DFT results

Compound & System & Theory & Remark & Defect segregation energy, E$_{seg}$, from the Al$_{3}$Sc bulk to the boundary (negative for attraction) [eV] \\
\hline
diffusion of the pair of substitutional Mg and a vacancy on Al sites along the Σ5 (210)[001] symmetric tilt grain boundary in L12 Al3Sc & - & RPBE & not checked against measurements & -0.97 \\
diffusion of the interstitial C along the coincidence interface of Al3Sc(111) with Ti(0001) & commensurate 1:4 supercell, rotated 0°, with Ti strained -1.6%/-1.6% & GGA-PBEsol & the same calculation in r2SCAN missed its lab check; an idealized interface; the defect probably lies lower away from the interface & -1.40 \\